arsenic selenide (space group C2/m, no. 12), -1.5% axial strain in the [010] direction
functional: HSE06+D3(BJ)
computed direct band gap: 1.084 eV
experiment: unstrained As2Se3 (phase not stated): smallest direct gap = 2.0 eV (single crystal, 300 K, optical absorption)

GaAcF$_{6}$ (space group R-3m, no. 166)
functional: TASK
computed direct band gap: 9.135 eV

orthorhombic AgCNS (space group Pnnm), -3% biaxial strain in the (001) plane, other dimensions held
functional: hybrid DFT (HSE06)
computed direct band gap: 3.536 eV

AlZnPSe (space group R3m, no. 160), (0001) plane strained biaxially by +2.4%, remaining dimensions unchanged
functional: DFT (r2SCAN)
computed direct band gap: 2.374 eV

CuCaN (space group P4$_{2}$/mmc, no. 131)
functional: sX-LDA
computed direct band gap: 1.743 eV

HfCaNa$_{2}$Te$_{4}$ (space group P2/m, no. 10), at a pressure of 6 GPa
functional: mBJ
computed direct band gap: 0.473 eV

InSbF$_{6}$ (space group C2/m, no. 12), sheared by +2.25% between the [100] and [010] axes
functional: hybrid DFT (HSE06)
remark: doubtful: the cells may differ in a second way, such as a distortion that only some of them made, so their differences needn't come from the stated change
computed direct band gap: 4.885 eV

InCs$_{2}$P (space group Amm2, no. 38)
functional: revTPSS
computed direct band gap: 0.395 eV

PdO$_{2}$F$_{2}$ (space group P-1, no. 2)
functional: GW (G0W0 from r2SCAN)
computed direct band gap: 2.456 eV

half-Heusler PtTiGe, +2% axial strain in the [001] direction
functional: DFT (LDA)
computed direct band gap: 1.686 eV

tungsten thiotetrachloride (space group P-1, no. 2)
functional: DD-r2SCANH
computed direct band gap: 3.709 eV

BaSeI (space group Immm)
functional: hybrid DFT (HSE06)
computed direct band gap: 3.159 eV

scheelite-type BaWO4 (space group I41/a), at 3 GPa
functional: hybrid DFT (HSE06)
computed direct band gap: 6.393 eV

InScS$_{2}$ (space group P6$_{3}$/mmc, no. 194), under biaxial strain of -3% in the (0001) plane
functional: N12
computed direct band gap: 1.554 eV

Ba4Hf3PbO12 (space group P4/mmm)
functional: MN12-SX
computed direct band gap: 2.893 eV

Al$_{2}$Ga$_{3}$AsSb$_{4}$ (space group R3m, no. 160), -1.6% axial strain in the [0001] direction
functional: hybrid DFT (HSE06)
computed direct band gap: 0.213 eV
E(ε) − E(0): 2.402 meV per atom
σ (uniaxial, tension positive): -1.721 GPa

HfLa$_{2}$CaO$_{6}$ (space group R3, no. 146)
functional: hybrid DFT (HSE06)
computed direct band gap: 6.272 eV

Al$_{3}$B$_{2}$Sb$_{5}$ (space group R3m, no. 160)
functional: hybrid DFT (HSE06)
computed direct band gap: 0.265 eV

InGaAl2N4 (space group Pmm2)
functional: hybrid DFT (HSE06)
computed direct band gap: 3.009 eV

Al$_{6}$P$_{5}$As (space group P-4m2, no. 115)
functional: B3PW91
computed direct band gap: 2.698 eV

Ga6PAs5 (space group C222), on the lattice of Al6PAs5
functional: DFT (LDA)
computed direct band gap: 0.582 eV

Cd$_{3}$MgS$_{4}$ (space group R3m, no. 160), under biaxial strain of -1.5% in the (10-10) plane
functional: HISS
computed direct band gap: 2.948 eV
E(ε) − E(0): 3.099 meV per atom
mean in-plane stress (negative in compression): -1.353 GPa

ZnAgCuSiSe$_{4}$ (space group I-4, no. 82)
functional: HISS+SOC
computed direct band gap: 1.890 eV

Ba$_{2}$CN$_{2}$Br$_{2}$ (space group C2/m, no. 12), under biaxial strain of -1.5% in the (001) plane
functional: DD-RSH-CAM+SOC
computed direct band gap: 6.687 eV

LiLaSTe (space group R-3m, no. 166), under biaxial strain of -0.75% in the (10-10) plane
functional: HSE12s
computed direct band gap: 3.206 eV
E(ε) − E(0): 0.674 meV per atom
mean in-plane stress (negative in compression): -0.524 GPa

vacancy-ordered double perovskite rubidium hexachloroplatinate(IV)
functional: DD-r2SCANH
computed direct band gap: 4.926 eV

BeCN$_{2}$ (space group I-4m2, no. 119), at a pressure of 5 GPa
functional: hybrid DFT (HSE06)
computed direct band gap: 5.432 eV

BiCdCaK$_{2}$Sb (space group I2$_{1}$2$_{1}$2$_{1}$, no. 24)
functional: hybrid DFT (HSE06)
computed direct band gap: 0.933 eV

HfCl$_{3}$Br (space group Pmn2$_{1}$, no. 31)
functional: r2SCAN+SOC
computed direct band gap: 4.762 eV

SnSi$_{3}$ (space group Pmn2$_{1}$, no. 31)
functional: ωB97X
computed direct band gap: 4.975 eV

cadmium metaborate (space group Cccm, no. 66), +0.8% axial strain in the [100] direction
functional: hybrid DFT (HSE06)
computed direct band gap: 4.937 eV

Co$_{4}$V$_{4}$SiGe$_{3}$ (space group P-43m, no. 215)
functional: evGW0@PBEsol
computed direct band gap: 1.345 eV